DFT results

| compound | system | functional | remark | harmonic wavenumber [1/cm] |
|---|---|---|---|---|
| alpha-cristobalite SiO2 (101) surface carrying 4.9 × 10¹⁴ single silanols/cm² | band of the O-C stretch of CH2 bonded to C and O (mixed with the rock of CH3 bonded to C; the 2nd highest in wavenumber of 3 such; one mode per cell) at the reacting site after the step O-H* + Hf(OEt)4 → O-Hf(OEt)3* + EtOH, cell covering 1.6 square nanometres | r2SCAN+rVV10 | such values missed their lab check in r2SCAN+rVV10; the product may have lower forms | 1128 |